Crystal & Symmetry & Case & Functional & Result \\
\hline
La2Sb & No. 62 & (010) slab, 10.1 Å thick & GGA-PBEsol & work function 3.10 eV \\
BaLa2FeS5 & No. 140 & iron-site chromium (Cr_Fe), 1/4 substitution & HSE & ΔE_sub 0.07 eV \\
Ta4MoC4 & No. 87 & (100) slab, 10.4 Å thick & r²SCAN & average nearest-neighbor distance 2.102 Å; film thickness t from the outermost nuclear positions 9.791 Å; minimum nearest-neighbour distance 1.982 Å \\
TiNb2Mo3 & No. 38 & (010) slab, 11.4 Å thick & HSE & calculated VBM–CBM gap 0.00 eV \\
Ba5Pd2Au & No. 69 & - & r²SCAN & DOS near EF (about ±0.4 eV) 0.721 states/eV per atom \\
Hf2Sn & No. 140 & - & PET-OMAD-S (machine-learned potential) & Voigt–Reuss–Hill shear modulus 58.03 GPa; E_Hill 149.2 GPa; stiffness matrix element C11 178.7 GPa; stiffness matrix element C12 85.78 GPa; stiffness matrix element C13 68.84 GPa; stiffness matrix element C33 241.6 GPa \\
Bi4Sb2Se4Te5 & No. 8 & - & TASK & conduction-band effective mass 0.21 mₑ \\
PbZnSeTe & No. 156 & - & r²SCAN+rVV10 & calculated VBM–CBM gap 0.53 eV \\
Sc2Ag2C & - & (11-20) film, about 10 Å thick (on the ordered crystal's own axes) & HSE & calculated VBM–CBM gap 0.00 eV \\
TiVO4 & No. 29 & vanadium-site antimony (Sb_V), 1/8 substitution & r²SCAN+rVV10 & net magnetic moment of the simulation cell (spin only) 8 μB; largest atomic spin magnetic moment 1.481 μB \\
ThOHCl & No. 166 & 2D sheet, 2-layer stack & LDA & conduction band minimum below the vacuum level 4.18 eV \\
ordered PtTe0.5Se1.5 & No. 26 & - & r²SCAN & DOS near EF (about ±0.4 eV) 0.325 states/eV per atom \\